{"compound": "Ta in place of Ni at the Σ = 9 (221) symmetric tilt grain boundary (tilt axis [1-10]) in CsCl-type NiAl", "system": "one solute atom per 0.74 nm²", "method": "DFT-PBEsol", "remark": "not checked against measurements; may depend strongly on the coverage; the cut leaves faces that lie above the crystal's plain ones", "Rice-Wang change in work of separation per solute atom, solute left in its as-cleaved position (negative if embrittling) [eV]": 0.29}
{"compound": "Mo_4 cluster on monolayer MoTe2", "system": "lowest form found, unreacted with the surface", "method": "HSE06+D3(BJ)//r2SCAN+rVV10", "remark": "the same calculation in r2SCAN+rVV10 missed its lab check; rests on an intact structure that is metastable against reacting with the surface; the program warned about an electronic state", "fragmentation energy into adsorbed clusters of 2 and 2 atoms [eV]": 0.94}
{"compound": "dmbd adsorbed on Al/Ru-terminated RuAl(110)", "system": "dmbd: 2,3-dimethylbutadiene", "method": "detailed balance with unit sticking on rev-vdW-DF2", "remark": "this method missed its lab check on binding energies", "log10 k_des (s⁻¹) at 200 °C": -5.3, "log10 k_des (s⁻¹) at 300 °C": -1.2, "log10 k_des (s⁻¹) at 400 °C": 1.6}
{"compound": "3C-gallium phosphide", "system": "Mg on the Ga site paired with Zn on the Ga site, charge -1, spin 1/2, about Cs symmetry, nucleus: P with 4 Ga at 2.35 to 2.37 Å, 3.73 Å from the atom with the most spin, mean of 2 alike", "method": "DFT-HSE06", "remark": "probably depends on the cell's size; the isotropic part lacks core polarization", "isotropic ³¹P hyperfine coupling constant [MHz]": 8.99, "axial hyperfine parameter b of phosphorus-31 (with A∥ = a + 2b) [MHz]": 12.9}